Calculated properties

| Compound | Space group | Theory | Result |
|---|---|---|---|
| Sr2Au3Zn4Bi | No. 115 | r2SCAN | interband ε2 at 3 eV 8.1; interband ε2 at 5 eV 5.5 |
| pyrite-type silicon diphosphide | - | r2SCAN | interband ε2 at 0.5 eV 0.79; interband ε2 at 0.75 eV 0.25; interband ε2 at 1 eV 0.40; interband ε2 at 1.25 eV 0.22; interband ε2 at 1.5 eV 0.38; interband ε2 at 2 eV 11 |